Calculated properties

the gas-phase electron-impact dissociative ionization e + GeFCl$_{3}$ → GeFCl$_{2}$⁺ + Cl + 2e was studied in r²SCAN-D4//ωB97X-D3(BJ) (remark: not checked against measurements), where its E$_{th}$ (thermochemical, 0 K) equals 12.77 eV.
the gas-phase dissociative ionization e⁻ + AlH(nBu) → AlH⁺ + nBu + 2 e⁻ was studied in PBE0-D3(BJ)//ωB97X-D3(BJ) (remark: not checked against measurements), where its E$_{th}$ (thermochemical, 0 K) equals 10.01 eV.
the gas-phase dissociative ionization e⁻ + BH(OH2) → BH + H2O⁺ + 2 e⁻ was studied in B2GP-PLYP-D3(BJ)//ωB97X-D3(BJ) (remark: not checked against measurements; a structure keeps a stray imaginary mode; the neutral has a lower form), where its E$_{th}$ (thermochemical, 0 K) equals 12.78 eV.
the gas-phase dissociative ionization e⁻ + Pt(acac) → Pt⁺ + acac + 2 e⁻ (acac: acetylacetonato) was studied in r²SCAN-D4//ωB97X-D3(BJ) (remark: not checked against measurements; includes a large, rough spin-orbit shift), where its E$_{th}$ (thermochemical, 0 K) equals 12.30 eV.
dissociative ionization of gaseous C$_{2}$H$_{4}$ into C$_{2}$H$_{3}$ + H⁺ + 2 e⁻ by electron impact (parent molecule: ethylene) was studied in r²SCAN-D4//ωB97X-D3(BJ), where its E$_{th}$ (thermochemical, 0 K) equals 18.07 eV.
Within CCSD(T)//ωB97X-D3(BJ), the dissociative attachment process e + WI$_{3}$ → I⁻ + WI$_{2}$ in the gas phase (remark: not checked against measurements) is found to have an E$_{th}$ (thermochemical, 0 K) of 0.06 eV.
the gas-phase ion-pair formation e⁻ + VOBr → VBr⁺ + O⁻ + e⁻ was studied in r²SCAN-D4//ωB97X-D3(BJ) (remark: not checked against measurements; an electronic state is unsure), where its E$_{th}$ (thermochemical, 0 K) equals 12.38 eV.
neutral loss of NH$_{2}$ on electron ionization of gaseous HfCl$_{2}$(NH$_{2}$) (products: HfCl$_{2}$⁺ + NH$_{2}$ + 2 e⁻) was studied in r²SCAN-D4//ωB97X-D3(BJ) (remark: not checked against measurements), where its E$_{th}$ (thermochemical, 0 K) equals 11.99 eV.
the gas-phase dissociative electron attachment e⁻ + ZrEtCl → ZrCl + C2H5⁻ was studied in CCSD(T)//ωB97X-D3(BJ) (remark: not checked against measurements; a ground state's spin is unsure), where its E$_{th}$ (thermochemical, 0 K) equals 3.30 eV.
Within ωB97M-V//ωB97X-D3(BJ), the gas-phase dissociative electron attachment e⁻ + MeCN → CH2CN + H⁻ (parent molecule: acetonitrile) (remark: not checked against measurements) is found to have an E$_{th}$ (thermochemical, 0 K) of 3.31 eV.
Within PBE0-D3(BJ)//ωB97X-D3(BJ), the gas-phase dissociative ionization e⁻ + HfMeCl3 → HfCl3 + CH3⁺ + 2 e⁻ (remark: not checked against measurements) is found to have an E$_{th}$ (thermochemical, 0 K) of 13.30 eV.
the gas-phase dissociative ionization e⁻ + PMe2(SMe) → PMe2⁺ + SMe + 2 e⁻ was studied in B2GP-PLYP-D3(BJ)//ωB97X-D3(BJ) (remark: not checked against measurements), where its E$_{th}$ (thermochemical, 0 K) equals 10.71 eV.